r²SCAN predicts that LiNbO3-type ZnPbO3 (R3c, No. 161) has a mean Bader basin volume (Pb) of 14.2 Å³, a mean Bader basin volume (Zn) of 9.2 Å³ and a mean Bader basin volume (O) of 12.5 Å³.